DFT results

## AlB3N4 (P-6m2)
PBE+D3(BJ) results
unit-cell parameter a: 2.706 Å
cell length c: 12.89 Å
crystallographic density Dx: 2.345 g/cm3
mean distance to the closest neighbouring atom: 1.562 Å